Fe5USi3 (No. 123) / r²SCAN / cohesive energy 5.06 eV/atom